Simulation summary

crystal  case  functional  remark  result
amorphous In-Ga-Zn oxide (In:Ga:Zn = 1:4:1)  O atom (of those within 4 Å) whose 1s level changes most at interstitial H (charge -1)  r2SCAN ΔSCF  not checked against measurements; a learned potential made the glass; without the cell's charged background, about 0.2 eV higher per unit of positive charge; some sites include a lasting rearrangement of the glass; most sites probably have a lower form  O 1s XPS binding-energy shift from the element's mean in the defect-free film (8-site average) -0.50 eV; O 1s binding energy minus its mean over O atoms in the defect-free film, lowest of 8 sites -1.05 eV; highest of 8 site-resolved oxygen 1s binding-energy shifts, with the oxygen mean in the defect-free film taken as zero 0.29 eV
amorphous Al2O3 with a surface fluorine density of 7.2 nm⁻²  O atom (bonded to C, and to Al of the surface) of intact adsorbed acetylacetone (enol), coverage 0.90 per nm²  HSE06 ΔSCF on r2SCAN+rVV10 geometries  not checked against measurements; one small patch, and a learned potential made the glass; the surface is metastable, as it has a lower form  ΔBE(O 1s) relative to gas-phase acacH (O bonded to C) 1.36 eV
InGaZnO4 in a low-density amorphous state at 5.24 g/cm³  O atom (of a hydroxyl; neighbours Zn at 2.01 Å (which has 4 O), Zn at 2.06 Å (5 O), In at 2.45 Å (6 O); H at 0.975 Å; 0.98 Å from the defect) at interstitial H (charge -1; as a hydroxyl; nearest metals Ga at 2.4 Å, Zn at 2.5 Å, Zn at 2.5 Å, In at 2.6 Å and In at 3.1 Å)  r2SCAN ΔSCF  a learned potential made the glass; metals trap two of the electrons, and in HSE06 such forms are almost never as stable as charge +1; includes a lasting rearrangement of the glass; without the cell's charged background, about 0.2 eV higher per unit of positive charge  O 1s binding energy relative to the average for oxygen in the defect-free film 0.57 eV
amorphous mixed oxide of indium, gallium and zinc in the atomic proportions 2:2:1  O atom (of a hydroxyl; neighbours In at 2.16 Å (which has 5 O), In at 2.24 Å (6 O), In at 2.30 Å (6 O); H at 1.020 Å; 1.02 Å from the defect) at interstitial H (charge +1; as a hydroxyl; nearest metals In at 2.3 Å, In at 2.6 Å, In at 2.7 Å, In at 2.7 Å and Ga at 3.0 Å)  r2SCAN ΔSCF  a learned potential made the glass; includes a lasting rearrangement of the glass; without the cell's charged background, about 0.2 eV higher per unit of positive charge  O 1s binding energy relative to the average for oxygen in the defect-free film 1.26 eV
amorphous mixed oxide of indium, gallium and zinc in the atomic proportions 3:2:1  O atom (neighbours Ga at 1.80 Å (which has 5 O), Zn at 2.03 Å (5 O), In at 2.11 Å (6 O)), defect-free, quenched sample 2  LAK ΔSCF on r2SCAN geometries  not checked against measurements; a learned potential made the glass  O 1s binding energy relative to the average for oxygen in the defect-free film -0.76 eV
adsorbate-free Ru (0001) facet  O atom (in CO; bonded to C; one of 2 alike) of reacted Cr(CO)6 (split into C4CrO4 (on Ru) and 2 × CO (on Ru)), coverage 0.99 per nm²  RPBE ΔSCF on r2SCAN+rVV10 geometries  not checked against measurements; other products may be lower  BE(O 1s) + Φ(adsorbate-free surface) − BE(O 1s, O bonded to C in Cr(CO)6 gas) -4.54 eV
dried amorphous SiO2 surface with strained, exposed Si and a free OH density of 1.4 nm⁻²  O atom (bonded to C and Hf; one of 2 alike) of intact adsorbed Hf(OMe)4, coverage 0.69 per nm²  HSE06 ΔSCF on r2SCAN+rVV10 geometries  not checked against measurements; one small patch, and a learned potential made the glass; the surface is metastable, as it has a lower form; at best metastable, as a reacted form is lower  binding-energy shift ΔE_b of the O 1s photoemission peak, with O attached to C and Hf in gaseous hafnium(IV) methoxide as the reference 1.06 eV
amorphous In-Ga oxide (In:Ga = 1:5)  O atom (neighbours Ga at 1.84 Å (which has 4 O), Ga at 1.85 Å (5 O), Ga at 1.95 Å (5 O)), defect-free, quenched sample 2  HSE06 ΔSCF on r2SCAN geometries  not checked against measurements; a learned potential made the glass  O 1s binding energy relative to the average for oxygen in the defect-free film 0.43 eV
HfO2 on (001) silicon  O atom (bonded to 3 Hf at 2.03 to 2.11 Å; 2.6 Å from the defect's centre; 5.2 Å into the amorphous HfO2 from the interface) at an O vacancy (charge 0; 4.2 Å into the amorphous HfO2 from the interface) in a stack  r2SCAN ΔSCF on HSE06 geometries  atoms' shifts narrowly missed their lab check; one small model of the interface  O 1s XPS peak shift toward higher binding energy from the average position inside the amorphous HfO2 before the defect is introduced 0.31 eV
HfO2 on SiO2 (both amorphous)  O atom (bonded to 4 Hf at 2.07 to 2.31 Å; 5.6 Å into the amorphous HfO2 from the interface) in a stack  r2SCAN ΔSCF on HSE06 geometries  atoms' shifts narrowly missed their lab check; one small model of the interface  oxygen 1s binding energy minus its average over the interior of the amorphous HfO2 layer -0.09 eV
surface-hydroxylated m-HfO2(-111) (2.3 OH_t and 2.3 OH_br per nm²)  O atom (bonded to C, and to Hf of the surface) of intact adsorbed benzaldehyde, coverage 0.76 per nm²  HSE06 ΔSCF on r2SCAN+rVV10 geometries  not checked against measurements  core-level O 1s binding-energy shift (relative to O bonded to C in gaseous benzaldehyde) 0.58 eV
a-HfO2 between two TaN(001) contacts (4.8 extra O/nm²)  O atom (bonded to 4 Hf at 2.14 to 2.33 Å; 4.2 Å into the amorphous HfO2 from the electrode's outer plane) in a stack  r2SCAN ΔSCF  atoms' shifts narrowly missed their lab check; one small model of the interface; the stack has a lower, rebuilt form; the shift's zero is unsure by a few tenths of an eV  O 1s binding energy shift relative to the average in amorphous HfO2 at 3 to 5.5 Å from the metal 0.15 eV
Si3N4 with an overlayer of SiO2  O atom (bonded to 2 Si at 1.59 to 1.63 Å with an angle of 132°; 4.3 Å from the defect's centre; 0.9 Å into the amorphous SiO2 from the interface) at an O vacancy (charge -1; spin moment 1 μB; 2.7 Å into the amorphous SiO2 from the interface) in a stack  r2SCAN ΔSCF on HSE06 geometries  atoms' shifts narrowly missed their lab check; one small model of the interface; the mean of any spin-split line  E_B(O 1s, with defect) − E_B(O 1s, same atom without defect) -0.78 eV
amorphous In-Ga-Zn oxide (In:Ga:Zn = 1:1:2)  O atom (neighbours Ga at 1.83 Å (which has 4 O), Zn at 1.89 Å (4 O), Zn at 1.95 Å (4 O)), defect-free, quenched sample 1  r2SCAN ΔSCF  not checked against measurements; a learned potential made the glass  O 1s binding energy relative to the average for oxygen in the defect-free film -0.16 eV
amorphous mixed oxide of indium, gallium and zinc in the atomic proportions 2:3:1  O atom (of a hydroxyl; neighbours Zn at 2.02 Å (which has 5 O), In at 2.29 Å (5 O), In at 2.34 Å (4 O); H at 0.985 Å; 0.99 Å from the defect) at interstitial H (charge -1; as a hydroxyl; nearest metals Zn at 2.4 Å, In at 2.5 Å, In at 2.5 Å, In at 2.6 Å and In at 2.9 Å)  r2SCAN ΔSCF  a learned potential made the glass; metals trap two of the electrons, and in HSE06 such forms are almost never as stable as charge +1; includes a lasting rearrangement of the glass; without the cell's charged background, about 0.2 eV higher per unit of positive charge  O 1s binding energy relative to the average for oxygen in the defect-free film 0.34 eV
TiN(001)/monoclinic HfO2(010)/TiN(001) capacitor  O atom (bonded to 2 Hf at 1.97 to 2.01 Å with an angle of 140°; 4.3 Å into the monoclinic HfO2(010) from the electrode's outer plane) in a stack  LAK ΔSCF on r2SCAN geometries  atoms' shifts narrowly missed their lab check; one small model of the interface; the stack has a lower, rebuilt form; the shift's zero is unsure by a few tenths of an eV  core-level shift (CLS) of O 1s from its mean binding energy in (010)-oriented monoclinic HfO2 between 3 and 5.5 Å from the metal -0.36 eV